{"compound": "inverse trirutile Mn2TeO6", "space_group": "P42/mnm, No. 136", "method": "r2SCAN+U", "B/G ratio": 2.36, "longitudinal wave speed c_L [km/s]": 6.99, "transverse sound velocity [km/s]": 3.64, "Debye-averaged speed of sound [km/s]": 4.07, "Debye temperature θ_D [K]": 545, "minimum lattice contribution to the thermal conductivity [W/(m K)]": 1.6}